## cubic CsHgCl3 in Pm-3m
r²SCAN+rVV10 results
Re ε_r at 633 nm wavelength: 4.7
imaginary part of the relative permittivity at 633 nm: 0.83

## Pd6Cu5S in Immm
r2SCAN results
N(E_F): 0.35 per eV per atom

## La2RuAl3 in P6_3/mmc
r2SCAN results
B_0: 83 GPa

## Ca2OsIO6 in C2/m
r2SCAN results
Weiss constant θ: -66 K

## Sr3Au4As2 in C2/m
r²SCAN+rVV10 results
cell volume per atom: 24.5 Å^3/atom

## BaPtAuSb2 in P21/m
r²SCAN+rVV10 results
unscreened intraband plasma energy: 3.79 eV
unscreened plasma energy (minimum over polarisation directions): 2.50 eV
lowest plasmon frequency: 11.58 eV
solar-weighted absorptance of an optically thick sample: 44 %
VLT (10 nm film): 35 %
hyperbolic spectral bandwidth Δ(ħω): 0.00 eV

## Zr2Cu7 in C2/m
r2SCAN results
heat of formation: -0.17 eV per atom

## YUO4 in R-3m
r²SCAN+U results
average QTAIM charge of Y: 2.28 e
average QTAIM charge of U: 2.87 e
average QTAIM charge of O: -1.29 e

## TaW3 in Cm
r2SCAN results
stiffness coefficient c11: 454 GPa
stiffness coefficient c12: 223 GPa
stiffness coefficient c13: 188 GPa
stiffness coefficient c22: 460 GPa
stiffness coefficient c23: 191 GPa
stiffness coefficient c33: 491 GPa

## Ba2Pt7Ga12 in P-6
r2SCAN results
n(Ga 4p) per atom summed over filled states: 2.1
centre of gravity of the occupied Ga 4p states with respect to the Fermi energy: -4.00 eV

## MnGe(BO3)2 in R-3
HSE06 results
calculated energy band gap: 5.08 eV

## Pb2HgCl6 in Pnnm
r²SCAN+rVV10 results
calculated min. direct gap: 2.97 eV
calculated fundamental gap including spin–orbit effects: 2.79 eV